Crystal & Space group & Functional & Result \\
\hline
AgCuAl$_2$ & R3m & SevenNet-0 (machine-learned potential) & volume 15.4 Å³/atom \\
AgNiAl & I4mm & PBE & volume 14.2 Å³/atom \\
IrAl$_2$ & P4/mmm & rev-vdW-DF2 & density of states within about 0.4 eV of the Fermi level 0.315 states/eV per atom \\
bismuth disulfide & C2/m & r2SCAN & volume 25.0 Å³/atom \\